Calculated properties

[r²SCAN+U] Na6Cu3MnTi2O12 (C2/m): volume = 10.5 Å³ per atom